{"formula": "CaNbO₃", "sg": "R3c, rhombohedral", "case": "double counting: following, bands: r2scan, kelvin: 600", "xc": "r2SCAN+DMFT at 600 K", "share of the density of states projected onto magnetic ions at the poorer gap edge in dynamical mean-field theory (0 if there is no gap or a wide band sets it) [%]": 0.00}